We ran DFT (r2SCAN) on CuTeF₆ (space group P-1) and found that its rate of change of the band gap with pressure is 125 meV/GPa.